Calculated properties

According to DFT-r2SCAN, the point defect Vac_Al in zinc-blende AlAs (total magnetic moment 1 μB for q = -2 and 0 μB for q = -3) (remark: such values missed their lab check) has an effective vibrational energy ħΩ of the charge -2 state along the -2/-3 configuration coordinate of 15 meV, a lattice relaxation energy in charge state -3, starting from the relaxed structure of charge state -2 of 0.30 eV, a Huang–Rhys S of the final charge state -3 after a vertical transition at the geometry of charge state -2 of 18, an effective vibrational energy ħΩ of the charge -3 state along the -2/-3 configuration coordinate of 16 meV and an emission FWHM at 0 K for electron capture in charge state -2 of 0.19 eV.